First-principles data

CsBiCuTe3 (P21/m)
functional: r2SCAN+rVV10
Fermi-level density of states: 0.48 per eV per atom

V3Rh2 (I4/mmm)
functional: DFT (r2SCAN)
Fermi-level density of states: 1.11 per eV per atom